When an O atom (neighbours Ga at 1.84 Å (which has 4 O), Ga at 1.88 Å (4 O), In at 2.25 Å (4 O)) in amorphous InGaZnO4 of low density (4.75 g/cm³) (defect-free, quenched sample 3, 1 eV broadening, energy scale calibrated to ZnO's measured peak) is calculated with r²SCAN with a full core hole (remark: not checked against measurements; a learned potential made the glass), the O K-edge absorption cross section at the 1st of 2 peaks is 1.26 Mb and the O K-edge XAS peak cross-section (peak 2 of 2) is 0.92 Mb.